1. zinc-blende InP [F-43m], Pb on In's site, charge +1: DFT-HSE06 distance from Pb to P (the 4 nearest P) 2.61 Å, stretching force constant between Pb and P (the 4 nearest P) 5.7 eV/Å²